First-principles data

Within PBE+D3(BJ), the (100) face of In3Ga2As4Sb (Imm2, #44) (film thickness 8.5 Å) (remark: doubtful: it includes the strain energy of another functional's geometry) is found to have a surface energy of 0.6 J/m^2.

Within PET-OMat-S (machine-learned potential), a neutral Mo vacancy in TaWMo (P3m1) (27-atom cell, from the pure elements) is found to have a defect formation enthalpy ΔH_f of 3.9 eV.

Within DFT (PBEsol), the (001) face of Ta4N5 (I4/m, #87) (film thickness 6.4 Å) is found to have an electron work function of 2.9 eV.

Sn-site Sb in SnSiGe2 (P3m1, #156) (25% Sb substitution) was studied in revTPSS (remark: doubtful), where its density of electronic states g(E) within roughly 0.4 eV on either side of the Fermi level equals 0.235 states/eV per atom.

A neutral Se self-interstitial in WMo3Se8 (P-6m2, #187) (supercell of 36 atoms) was studied in HSE06@PBE, where its calculated largest energy gap near the Fermi level equals 0.915 eV and its calculated electronic gap between occupied and empty levels equals 0.915 eV.

Within DFT (PBEsol), Ga3BNP3 (Amm2) is found to have a V/N of 16 Å3/atom.

Within PBE+D3(BJ), Au3CuBi2In2Sn (P3m1) is found to have a density of electronic states g(E) within roughly 0.4 eV on either side of the Fermi level of 0.380 states/eV per atom.

Sr4Sb4BiP3 (I4mm, #107) was studied in DFT (PBEsol), where its E_form equals -0.6 eV per atom.